1. monoclinic LiAgPbSe2 in P2/c, monoclinic: DFT (PBEsol) hole mass (harmonic mean over directions) 0.540 m_e
2. triclinic C8H5ClP4 in P-1, triclinic: r2SCAN+D3(BJ) hole mass (harmonic mean over directions) 2.052 m_e
3. La2STeH2 in P-3m1, +3% uniaxial strain along [1-100], other dimensions held: PBEsol+D3(BJ) (remark: doubtful) hole mass (harmonic mean over directions) 0.626 m_e
4. monoclinic LuBiH2O2S2 in Pm, monoclinic, on the lattice of YLuH2O2S2: HLE16 (remark: doubtful) hole mass (harmonic mean over directions) 0.369 m_e
5. monoclinic KHgTe in C2/m, monoclinic: DFT (PBEsol) hole mass (harmonic mean over directions) 0.729 m_e, shear modulus (Hill average) 6.80 GPa, Young's modulus (Hill average) 18.40 GPa, Poisson's ratio (Hill average) 0.353, longitudinal speed of sound in a polycrystal 2.261 km/s
6. 1T-HfSe2, +1.5% uniaxial strain along [1-100]: HLE17 hole mass (harmonic mean over directions) 0.317 m_e
7. monoclinic Y2ScGaN4 in C2/m, monoclinic: DFT (PBEsol) hole mass (harmonic mean over directions) 0.477 m_e, shear modulus (Hill average) 91.41 GPa, Young's modulus (Hill average) 234.4 GPa, Poisson's ratio (Hill average) 0.282, longitudinal speed of sound in a polycrystal 7.179 km/s
8. rhombohedral Mg3CdZn3O7 in R3m, rhombohedral, -2.4% biaxial strain in the (0001) plane: r2SCAN meta-GGA hole mass (harmonic mean over directions) 0.808 m_e, energy relative to the unstrained cell 11.22 meV/atom, mean in-plane stress, positive in tension -6.003 GPa
9. Ca3V2O8 in C2/m: DFT (PBEsol) hole mass (harmonic mean over directions) 2.201 m_e
10. rhombohedral ScCuO2: r2SCAN meta-GGA (remark: doubtful) hole mass (harmonic mean over directions) 0.995 m_e
11. tetragonal ZrGeO4 in P4/nbm, tetragonal, -1% biaxial strain in the (001) plane: HSE06 hybrid DFT (remark: doubtful) hole mass (harmonic mean over directions) 1.985 m_e
12. triclinic SiH3F2NOS in P-1, triclinic, at 0.5 GPa: r2SCAN+D3(BJ)-ATM (remark: doubtful) hole mass (harmonic mean over directions) 4.519 m_e
13. orthorhombic K3NbO2SeS in Cmc2_1, orthorhombic: r2SCAN meta-GGA hole mass (harmonic mean over directions) 1.851 m_e, energy relative to the Cm order 0.244 meV/atom
14. orthorhombic YAlO3 in Pnma, orthorhombic, +3% biaxial strain in the (100) plane, other dimensions held: LMBJ (remark: doubtful) hole mass (harmonic mean over directions) 1.264 m_e
15. Ba3ZnAs2O in P4/mmm: DFT (PBEsol) hole mass (harmonic mean over directions) 0.242 m_e, elastic constant C11 51.92 GPa, elastic constant C12 20.61 GPa, elastic constant C13 13.26 GPa, elastic constant C33 139.0 GPa
16. orthorhombic LaLuSe3 in Pnma, orthorhombic: DFT (PBEsol) hole mass (harmonic mean over directions) 0.361 m_e
17. orthorhombic Sc3FeO6 in Cmc2_1, orthorhombic: r2SCAN meta-GGA (remark: not the ground state; doubtful: two programs disagree under PBEsol) hole mass (harmonic mean over directions) 1.872 m_e
18. hexagonal Cs4K2SbP in P-6m2, hexagonal, -1% uniaxial strain along [0001]: HSE06 hybrid DFT (remark: doubtful) hole mass (harmonic mean over directions) 1.350 m_e
19. orthorhombic W3MoO12 in Pmmm, orthorhombic, +1.6% biaxial strain in the (010) plane: r2SCAN+rVV10 (remark: doubtful) hole mass (harmonic mean over directions) 1.735 m_e
20. monoclinic benzene (C6H6), at 1 GPa: DFT-LDA (remark: doubtful) hole mass (harmonic mean over directions) 1.952 m_e
21. rhombohedral Sr2BaAsPO8 in R3m, rhombohedral: r2SCAN meta-GGA (remark: doubtful) hole mass (harmonic mean over directions) 2.543 m_e
22. InGaSSe in Pmn21, +2% biaxial strain in the (001) plane: DFT-LDA (remark: doubtful: it relaxed to a cell whose proportions differ from the given one's by over 8%) hole mass (harmonic mean over directions) 0.510 m_e, energy relative to the unstrained cell 3.856 meV/atom, mean in-plane stress, positive in tension 1.339 GPa
23. monoclinic Pb5Se2I6 in C2/m, monoclinic, on the lattice of Pb5S2I6: DFT-LDA (remark: doubtful) hole mass (harmonic mean over directions) 0.623 m_e
24. CSe2 in Pbcn, at 6 GPa: HISS (remark: doubtful) hole mass (harmonic mean over directions) 0.360 m_e